Calculated properties

r2SCAN+U predicts that Fe3O6Rh (No. 146) has a shear modulus of elasticity of 84 GPa and a tensile modulus of 224 GPa.
DFT-PBEsol gives BaBe4As3 (P4/mmm) a shear modulus of elasticity of 28 GPa and a tensile modulus of 75 GPa.
r2SCAN+U predicts that F3LiMn (No. 148) has a shear modulus of elasticity of 25 GPa and a tensile modulus of 68 GPa.
r2SCAN+rVV10 gives Ag5O4PSe (No. 129) a shear modulus of elasticity of 23 GPa and a tensile modulus of 64 GPa.
r2SCAN+rVV10 gives La3Mg2P2Se2 (No. 166) a shear modulus of elasticity of 43 GPa and a tensile modulus of 108 GPa.
DFT-r2SCAN gives RuSb2Te (No. 14) a shear modulus of elasticity of 64 GPa and a tensile modulus of 158 GPa.
DFT-r2SCAN gives CN10O6Sc17 (No. 12) a shear modulus of elasticity of 155 GPa and a tensile modulus of 370 GPa.
DFT-r2SCAN predicts that B2BeO4 (No. 9) has a shear modulus of elasticity of 179 GPa and a tensile modulus of 434 GPa.
r2SCAN+U predicts that CuLaO3 (No. 73) has a shear modulus of elasticity of 29 GPa and a tensile modulus of 80 GPa.
DFT-r2SCAN predicts that B11BeC3 (No. 8) has a shear modulus of elasticity of 231 GPa and a tensile modulus of 528 GPa.
r2SCAN+U gives BeMo2O4 (Ima2) a shear modulus of elasticity of 100 GPa and a tensile modulus of 253 GPa.
DFT-PBEsol predicts that Cs2Te3 (No. 36) has a shear modulus of elasticity of 9 GPa and a tensile modulus of 22 GPa.
DFT-r2SCAN gives Ag5Li3P8Si4 (No. 3) a shear modulus of elasticity of 36 GPa and a tensile modulus of 94 GPa.
DFT-r2SCAN gives LiHf3N4 (Pm-3m) a shear modulus of elasticity of 193 GPa and a tensile modulus of 462 GPa.
r2SCAN+U gives CoKNi2O6 (No. 15) a shear modulus of elasticity of 40 GPa and a tensile modulus of 103 GPa.
DFT-r2SCAN predicts that CdCuHgInTe4 (No. 82) has a shear modulus of elasticity of 17 GPa and a tensile modulus of 46 GPa.
DFT-r2SCAN gives GaO3Sr (No. 221) a shear modulus of elasticity of 33 GPa and a tensile modulus of 92 GPa.
DFT-r2SCAN predicts that Sc3AgN (Pm-3m) has a shear modulus of elasticity of 61 GPa and a tensile modulus of 154 GPa.
DFT-r2SCAN predicts that NOP (No. 76) has a shear modulus of elasticity of 68 GPa and a tensile modulus of 135 GPa.
DFT-r2SCAN predicts that Al2Ga2Hf3O16Sn2 (No. 12) has a shear modulus of elasticity of 84 GPa and a tensile modulus of 218 GPa.
DFT-r2SCAN gives Ba3NaO2 (No. 59) a shear modulus of elasticity of 3 GPa and a tensile modulus of 8 GPa.
DFT-PBEsol predicts that Mo2Si5 (I4/mmm) has a shear modulus of elasticity of 47 GPa and a tensile modulus of 132 GPa.
r2SCAN+rVV10 predicts that Al2WSiON4 (P3m1) has a shear modulus of elasticity of 96 GPa and a tensile modulus of 241 GPa.
DFT-r2SCAN gives VNiGa (F-43m) a shear modulus of elasticity of 80 GPa and a tensile modulus of 208 GPa.
DFT-r2SCAN predicts that AsSc4Se3 (No. 194) has a shear modulus of elasticity of 55 GPa and a tensile modulus of 136 GPa.
DFT-PBEsol gives wurtzite FeN a shear modulus of elasticity of 61 GPa and a tensile modulus of 171 GPa.
DFT-r2SCAN gives CdSbAs (Pna21) a shear modulus of elasticity of 19 GPa and a tensile modulus of 50 GPa.
r2SCAN+rVV10 predicts that Li3Ti4PdPt3In3Sn (R3m) has a shear modulus of elasticity of 63 GPa and a tensile modulus of 164 GPa.
DFT-r2SCAN predicts that B5BeZr3 (No. 155) has a shear modulus of elasticity of 218 GPa and a tensile modulus of 492 GPa.
r2SCAN+rVV10 gives AgO2Pr (No. 166) a shear modulus of elasticity of 22.3 GPa and a tensile modulus of 62.6 GPa.
DFT-r2SCAN predicts that CuH4Pd3 (No. 55) has a shear modulus of elasticity of 22 GPa and a tensile modulus of 61 GPa.
DFT-r2SCAN predicts that BO5ScTi (No. 9) has a shear modulus of elasticity of 85 GPa and a tensile modulus of 220 GPa.